Within WC, Co₂TiAl₄ [Cm, no. 8] (remark: doubtful: it includes the strain energy of another functional's geometry) is found to have a formation enthalpy of -0.35 eV atom⁻¹.

Within DFT (PBEsol), TiW₂NbSi₄ [Pmm2, no. 25] is found to have a formation enthalpy of -0.31 eV atom⁻¹.